First-principles data

[LDA] PbTiCSn (P3m1): DOS near E_F (about ±0.4 eV) = 0.618 states/eV per atom
[PBEsol] PtNiSi2 (Pm), +3% shear strain between [100] and [010]: DOS near E_F (about ±0.4 eV) = 0.289 states/eV per atom, energy relative to the unstrained structure = 3.557 meV per atom, shear stress τ = 2.805 GPa
[PBEsol] lithium vanadium oxide Li8VO6 (R-3) (remark: doubtful: the average over energy may be far from the value at the Fermi level itself, and can even change the other way): DOS near E_F (about ±0.4 eV) = 0.241 states/eV per atom
[r²SCAN+rVV10] Zr2GeSiTe8 (Pmmm): DOS near E_F (about ±0.4 eV) = 0.537 states/eV per atom
[r2SCAN] niobium vanadium oxide Nb3VO8 (Cmmm), -2% strain applied along the [010] axis (remark: not the ground state): DOS near E_F (about ±0.4 eV) = 0.290 states/eV per atom, spin polarization near the Fermi level = 66.17 %, energy relative to the unstrained structure = 5.826 meV per atom, axial stress under uniaxial loading (tensile positive) = -8.126 GPa
[PBEsol] zirconium tantalum carbide ZrTa2C3 (P21/m), -0.5% strain applied along the [001] axis: DOS near E_F (about ±0.4 eV) = 0.284 states/eV per atom, energy relative to the unstrained structure = 0.401 meV per atom, axial stress under uniaxial loading (tensile positive) = -2.247 GPa
[r²SCAN+D3(BJ)+SOC] tin zirconium niobium sulfide SnZrNb2S8 (P3m1), under biaxial strain of +1.6% in the (0001) plane: DOS near E_F (about ±0.4 eV) = 0.357 states/eV per atom
[r2SCAN] ZrCo6Ge3Si3 (P-6m2), +1.6% strain applied along the [1-100] axis: DOS near E_F (about ±0.4 eV) = 0.566 states/eV per atom, energy relative to the unstrained structure = 2.788 meV per atom, axial stress under uniaxial loading (tensile positive) = 4.587 GPa